r²SCAN on HSE06 geometries run on Si, carbon–carbon complex (Cᵢ–Cᵢ), charge -1, spin 1/2, about Cs symmetry, nucleus: Si with 2 C at 1.78 to 1.86 Å and 3 Si at 2.32 to 2.48 Å, 1.86 Å from the atom with the most spin, mean of 2 alike finished: ∫(ρ↑ − ρ↓) dV over the atom's Voronoi cell = 0.008 electrons